1. Al1 Co1 Na2 O4 (space group P2/m, #10): r2SCAN meta-GGA modulus of rigidity 108 GPa, E 263 GPa
2. In1 Mo1 O3 (space group R3c, #161), start: HSE06: spin-polarised G0W0@HSE06 (with r²SCAN+U's spin-orbit coupling added) QP band gap E$_{g}$ (G0W0/HSE06, with SOC) 1.69 eV, energy separation between spin-up and spin-down conduction band minima from one-shot GW on HSE06 with spin-orbit interaction 0.24 eV, HSE06+G0W0+SOC energy of the lowest empty d level relative to the conduction band minimum 1.85 eV
3. Bi2 Ge2 S5 (space group Pnma, #62): PET-MAD, harmonic, on a structure that the potential relaxed and DFT didn't frequency of the softest zone-centre optic mode with a machine-learning interatomic potential (negative when imaginary) 2 cm-1, highest Γ-point phonon frequency without LO-TO splitting (machine-learning potential) 299 cm-1, lowest phonon frequency at cell-doubling wavevectors from a machine-learning potential (negative if imaginary) 2 cm-1, frequency of the most unstable phonon mode with a machine-learned interatomic potential (negative, or 0 if all modes are stable) 0 cm-1, highest phonon wavenumber calculated with a machine-learning force field 302 cm-1, average phonon frequency from a machine-learning interatomic potential 155 cm-1
4. ordered TlSbTe$_{0.25}$S$_{1.75}$ (01-15) surface (space group R3m, #160): r²SCAN+rVV10 surface energy per unit area 0.29 J m-2
5. Ge1 S1 Se3 (space group Ama2, #40): r2SCAN meta-GGA calculated direct gap E$_{g}$^dir 1.55 eV
6. B2 Ru2 Sm1 (space group Fddd, #70): r2SCAN meta-GGA enthalpy of formation -0.61 eV atom⁻¹
7. Ca1 Cd4 O5 (space group I4/m, #87): r2SCAN meta-GGA calculated VBM–CBM gap 0.85 eV
8. Cr1 O4 W1 (space group C2/m, #12): r²SCANh calculated VBM–CBM gap 1.66 eV
9. O8 Tc1 Zn6 (space group Fm-3m, #225): r2SCAN meta-GGA largest local moment 1.75 μ_B, μ_0M_s 0.00 T, ferromagnetic stabilization energy relative to the lowest competing magnetic order -9 meV per magnetic atom
10. GaMo3N5 (space group Cm): r2SCAN meta-GGA (remark: the magnetic order is undecided) largest local moment 0.33 μ_B, μ_0M_s 0.06 T, magnitude of the spin polarization at the Fermi level 78 %, ferromagnetic stabilization energy relative to the lowest competing magnetic order 3 meV per magnetic atom
11. Ca3 Mo1 O5 (space group P2$_{1}$/c, #14): r2SCAN meta-GGA volume 13.0 A^3/atom
12. MnCo2As (space group Fm-3m), (331) surface: r2SCAN meta-GGA E$_{vac}$ − E$_{F}$ 4.46 eV
13. orthorhombic Bi2Se3 (space group Pnma): r²SCAN+D4 modulus of rigidity 12 GPa, E 31 GPa [experiment: Bi2Se3 (R-3m): Young's modulus 70 GPa (360 nm film on c-plane sapphire, nanoindentation)]
14. Ga1 Mo3 O6 (space group P-1, #2): r2SCAN meta-GGA volume 12.6 A^3/atom
15. Al1 C1 N1 Si1 (11-20) surface (space group P3m1, #156): r2SCAN meta-GGA surface energy per unit area 2.66 J m-2
16. Fe2 S2 Se1 (space group P-1, #2): r²SCAN+rVV10 volume 16.9 A^3/atom